## rhombohedral Ni3InSnS2 (R-3m), Zn_In center, 1/4 substitution
HSE03 results
density of electronic states g(E) within roughly 0.4 eV on either side of the Fermi level: 0.310 states/eV per atom

## Sc2Se3 (Fddd), (010) surface, 10.7 Å film
HSE06 results
calculated minimum direct band gap: 1.761 eV
experiment: bulk Sc2Se3 (Fddd): band gap 2.13 eV